[hybrid DFT (HSE06)] wurtzite zinc(II) oxide, Ag_Zn-Li_Zn, charge 0, spin 1, about Cs symmetry, nucleus: Zn with 4 O at 1.92 to 2.01 Å, 3.34 Å from the atom with the most spin, mean of 2 alike (remark: the isotropic part lacks core polarization): smallest-magnitude principal value of the ⁶⁷Zn hyperfine tensor = -4.20 MHz, intermediate-magnitude principal value of the ⁶⁷Zn hyperfine tensor = -4.51 MHz, largest-magnitude principal value of the ⁶⁷Zn hyperfine tensor = -6.06 MHz